Computed values

## 4H-silicon carbide (space group P6_3mc, No. 186), silicon–titanium complex (Si_C–Ti_Si), 4H polytype, charge +1, C3v symmetry, atom: the defect's Si, with 3 Si and 1 Ti as neighbours
PBEsol at r2SCAN's lattice results
Einstein frequency along the stiffest axis (all other atoms fixed): 436 cm⁻¹